DFT results

| Compound | Symmetry | System | Theory | Remark | Impurity–vacancy binding energy (positive if attractive) [eV] |
|---|---|---|---|---|---|
| PtAl2 | Fm-3m | Mn migration by the vacancy mechanism, on Al's site, paired with a vacancy of Al | r²SCAN | not checked against measurements | 0.00 |
| trigonal tungsten hemicarbide | P-31m | vacancy-mediated In diffusion, replacing tungsten, with a tungsten-site vacancy as its partner | r²SCAN | not checked against measurements; the host rearranges differently round the pair and the lone vacancy | 0.89 |
| tetragonal niobium trialuminide | I4/mmm | vacancy-mediated Os diffusion, replacing aluminum, with an aluminum-site vacancy as its partner | optB86b-vdW on r2SCAN geometries | not checked against measurements | 0.12 |
| Ta2AlC | P63/mmc | Be migration by the vacancy mechanism, on Al's site, paired with a vacancy of Al | PBEsol on r2SCAN geometries | not checked against measurements | -0.06 |
| cubic RuTi | Pm-3m | vacancy-mediated La diffusion, replacing titanium, with a titanium-site vacancy as its partner | RPBE on r2SCAN geometries | not checked against measurements | 0.63 |
| cubic IrAl | Pm-3m | vacancy-mediated Hf diffusion, replacing aluminum, with an aluminum-site vacancy as its partner | PBEsol on r2SCAN geometries | not checked against measurements | 0.15 |
| tetragonal Ru2Al3 | I4/mmm | vacancy-mediated Ti diffusion, replacing ruthenium, with a ruthenium-site vacancy as its partner | r²SCAN | not checked against measurements; a structure wasn't relaxed in its final electronic state | 0.01 |
| hexagonal vanadium(III) nitride | P-6m2 | vacancy-mediated Ni diffusion, replacing vanadium, with a vanadium-site vacancy as its partner | RPBE on r2SCAN geometries | not checked against measurements | 0.35 |
| MoN | Pnma | Ir migration by the vacancy mechanism, on Mo's site, paired with a vacancy of Mo, axes b < c < a | RPBE on r2SCAN geometries | not checked against measurements; the perfect host can distort, which makes this less sure | 0.60 |
| Ni2Si | Pnma | W migration by the vacancy mechanism, on Ni's site, paired with a vacancy of Ni, axes b < a < c | PBEsol on r2SCAN geometries | not checked against measurements | 0.19 |
| WSi2 | I4/mmm | Ir migration by the vacancy mechanism, starting from Ir on Si's site and a vacancy of Si, whose lowest pair has Ir moved to W's site | RPBE on r2SCAN geometries | not checked against measurements; may not be converged with the cell's size; the host rearranges differently round the pair and the lone vacancy | 0.66 |
| hexagonal tantalum(III) nitride | P-6m2 | vacancy-mediated Be diffusion, replacing tantalum, with a tantalum-site vacancy as its partner | optB86b-vdW on r2SCAN geometries | not checked against measurements; a structure wasn't relaxed in its final electronic state | 1.33 |
| orthorhombic zirconium disilicide | Cmcm | vacancy-mediated Cd diffusion, replacing Si, paired with a vacancy on the Si sublattice, axis lengths c < a < b | r²SCAN | not checked against measurements | -0.15 |
| hexagonal vanadium aluminium carbide | P63/mmc | vacancy-mediated Pd diffusion, replacing aluminum, with an aluminum-site vacancy as its partner | PBEsol on r2SCAN geometries | not checked against measurements | -0.10 |
| cubic ruthenium monoaluminide | Pm-3m | vacancy-mediated K diffusion, replacing aluminum, with an aluminum-site vacancy as its partner | r²SCAN | not checked against measurements; a structure wasn't relaxed in its final electronic state; the vacancy wasn't relaxed in its final electronic state; in the lowest pair an atom of Ru has filled the Al vacancy and left its own site empty | 1.73 |
| cubic scandium trialuminide | Pm-3m | vacancy-mediated Ca diffusion, replacing aluminum, with an aluminum-site vacancy as its partner | optB86b-vdW on r2SCAN geometries | not checked against measurements | 0.45 |